Q: What does harmonic transition-state theory on optB88-vdW//rev-vdW-DF2 give for the reaction Al(C2H5)* → Al* + C2H5* on Al-terminated θ-CuAl2(001) (remark: the same calculation in rev-vdW-DF2 missed its lab check on barriers)?
A: The log10 of the forward rate constant in s⁻¹ at 200 °C is 8.9, the log10 of the forward rate constant in s⁻¹ at 300 °C is 9.4, the log10 of the forward rate constant in s⁻¹ at 400 °C is 9.8 and the base-10 logarithm of the per-site reverse rate constant in s⁻¹ at 300 °C and unit coverages is 7.5.

Q: What does r²SCAN+rVV10 give for Zn3/W(110) (minimum-energy configuration found, non-reacted with the surface) (remark: this method missed its lab check)?
A: The energy gain per atom on clustering of isolated adatoms (positive if clustering is favourable) is 0.15 eV, the energy required to detach a single atom from the cluster onto the bare surface as an isolated adatom is 0.27 eV, the ΔE per atom relative to bulk metal is -0.43 eV and the binding energy per atom relative to free atoms (positive = bound) is 2.11 eV.

Task: estimate the B2GP-PLYP-D3(BJ)//ωB97X-D3(BJ) result for the gas-phase dissociative ionization e⁻ + InMe2(OMe) → InMe2⁺ + OCH3 + 2 e⁻ (remark: not checked against measurements).
Answer: thermochemical threshold Eth(0 K) 9.18 eV

Q: What does DFT (PBEsol) give for Mg-doped polar orthorhombic HfO₂ (Pca2₁) with Mg on 3.12% of cation sites and charge-compensating vacancies on 1.56% of O sites (biaxially strained (+3%) (111) film, single Hf₃₁MgO₆₃ SQS, coherent polarization reversal through the tetragonal structure) (remark: the same calculation in r2SCAN+rVV10 missed its lab check; the tetragonal structure is no minimum here, so the path may pass by others; real films switch at far lower fields)?
A: The theoretical intrinsic coercivity from the steepest slope of the polarization-reversal path, forward is 9.0 MV/cm and the intrinsic coercive field from max. dE/dP along the path, backward switching is 11.1 MV/cm.